First-principles data

AgCuAu3Sn3 in Pm, No. 6, neutral Au vacancy (site 2 of 3), 32-atom cell, from the pure elements / GGA-PBE / formation energy E_f 0.52 eV